Formula	Symmetry	Case	Theory	Remark	Result	measured
AlFe2GaIr2Ti2	P-4m2, No. 115	1 + 1 superlattice	rMS-RPBEl	-	formation energy per atom -0.78 eV/atom	-
KNb2O6Rb	Amm2, No. 38	1 + 1 superlattice	HSE	-	volume per atom 13.3 Å³/atom	-
Ba2MgCu3P4	P-4m2	-	GGA-PBEsol	-	volume per atom 18.5 Å³/atom	-
TaNbPd6	Pmm2	1 + 1 superlattice	MS2	doubtful: it includes the strain energy of another functional's geometry	formation energy per atom -0.46 eV/atom	-
Lu2NbO8Ta	C2, No. 5	1 + 1 superlattice	GGA-PBEsol	-	CBM effective mass 3.45 m_0	-
ordered ScTe0.5Se0.5	R3m, No. 160	-	r²SCAN	-	volume per atom 22.8 Å³/atom	-
Hf4C2TeSe	R3m	2 + 2 superlattice	GGA-PBEsol	-	density of states N(E) averaged over approximately E_F ± 0.4 eV 0.157 states/eV per atom	-
Am2BrClO2	P21/m, No. 11	2 + 2 superlattice	r²SCAN	-	maximum site-projected spin moment 6.022 μB	-
AsPRu3	P3m1, No. 156	3 + 3 superlattice	DFT-LDA	-	volume per atom 14.0 Å³/atom	-
Al3Cu2	P-3m1, No. 164	-	r²SCAN	-	volume per atom 14.5 Å³/atom	-
Au4LuMg2YZn4	P2/c, No. 13	2 + 2 superlattice	vdW-DF-cx	-	density of states N(E) averaged over approximately E_F ± 0.4 eV 0.438 states/eV per atom	-
NZnZr2	Cmcm, No. 63	-	PET-OMat-S (machine-learned potential)	-	volume per atom 15.7 Å³/atom	-
IrNiSc2	Fm-3m, No. 225	-	GGA-PBEsol	-	volume per atom 15.8 Å³/atom	-
CsScTe2	R-3m, No. 166	-	r²SCAN	-	volume per atom 36.3 Å³/atom	-
FeSi2	P4/mmm, No. 123	-	GGA-PBEsol	-	R at 589 nm 45.77 %; n at 589 nm 3.863; extinction coefficient k at 589 nm 2.201; n at 193 nm 2.154; extinction coefficient k at 193 nm 3.254	FeSi2 (Cmce): refractive index 3.991
RuV5	Cmmm, No. 65	-	GGA-PBEsol	-	density of states N(E) averaged over approximately E_F ± 0.4 eV 1.012 states/eV per atom; shear modulus (VRH average) 73.18 GPa; VRH-averaged elastic modulus E 198.3 GPa; Poisson's ratio ν_H in the Hill approximation 0.355; aggregate compressional wave velocity V_P 6.522 km s⁻¹; shear sound speed (polycrystalline) 3.094 km s⁻¹	-
Rb2MnBr2Cl2	I4/mmm	1 + 1 superlattice	DD-r2SCANH	not the ground state	magnetic moment per atom 0.71 μB/atom	-
GaTiZn	P63/mmc, No. 194	-	WC	-	calculated E_gap 0.00 eV	-
Z-phase CrNNb	-	-	PBEsol+DMFT	-	largest long-lived d-shell local moment in the paramagnetic state 0.118 μB; largest instantaneous d-shell magnetic moment 1.913 μB; quasiparticle mass enhancement 1/Z 1.219	-
CoIr7Ni4	Cmmm, No. 65	-	HSE	doubtful: it includes the strain energy of another functional's geometry	formation energy per atom 0.19 eV/atom	-
Ga2GeTe	R-3m	-	GAM	doubtful: it includes the strain energy of another functional's geometry	formation energy per atom 0.24 eV/atom	-
CuLiRu2Sc4	P4/mmm, No. 123	1 + 1 superlattice	v2-sregTM	-	density of states N(E) averaged over approximately E_F ± 0.4 eV 0.596 states/eV per atom	-
Ga2HfSn4Zr	Cmme, No. 67	2 + 2 superlattice	DFT-LDA	-	density of states N(E) averaged over approximately E_F ± 0.4 eV 0.599 states/eV per atom	-
CePt4	I4/mmm, No. 139	-	GGA-PBEsol	-	elastic constant C33 231.4 GPa; elastic constant C44 33.09 GPa; ω_max(Γ) of the simulation cell 205.3 cm^-1; Poisson's ratio ν_H in the Hill approximation 0.425; aggregate compressional wave velocity V_P 3.698 km s⁻¹; shear sound speed (polycrystalline) 1.333 km s⁻¹	-